## Pt3Ag (space group C2/m, no. 12), neutral silver-on-platinum antisite (next to 3 Ag and 9 Pt), Ag-rich case, periodic cell with 36 atoms
r2SCAN+D3(BJ) results
remark: doubtful: it includes the strain energy of another functional's geometry
energy of formation: 0.17 eV

## Ta2Ni2GeSi(010) surface (space group Pmc2_1, no. 26), 14.1 Å thin film
PBEsol results
surface energy σ: 2.68 J/m²

## GeSi4C4Sn (space group I-4, no. 82)
mTASK results
calculated largest spacing between adjacent energy levels near the Fermi level: 1.634 eV
calculated energy separation between the highest filled and lowest empty states: 1.634 eV

## Pb2SnSeTe2 (space group P1, no. 1)
PBEsol results
calculated largest spacing between adjacent energy levels near the Fermi level: 0.201 eV
calculated energy separation between the highest filled and lowest empty states: 0.201 eV